Computed values

ZrIrGa5 (space group P4/mmm, tetragonal) by r²SCAN => density of electronic states g(E) within roughly 0.4 eV on either side of the Fermi level 0.344 states/eV per atom